r²SCAN predicts that Sr on the Rb site (12-fold site) in Rb₃CrH₆ (Fm3̄m) (on 1 of 12 sublattice sites) (remark: doubtful: the moment doesn't fit the electron count, so bands are partly filled on this k-mesh) has a theoretical widest gap in the density of states around EF of 2.627 eV and a theoretical gap between the highest occupied and lowest unoccupied levels of 0.000 eV.

LDA predicts that Zr₃Al₂O(001) surface (P4₁32) (slab thickness = 3.7 Å) has a DOS near EF (about ±0.2 eV) of 1.093 states/eV per atom.

HSE06 predicts that a neutral N vacancy defect (next to 1 Ti and 5 Zr) in ordered Zr₀.₇₅Ti₀.₂₅N (Cmmm) (periodic cell with 32 atoms) has a DOS near EF (about ±0.4 eV) of 0.304 states/eV per atom.

PBEsol gives MgRh4In3 (I4/mmm) a bulk elastic modulus of 165 GPa.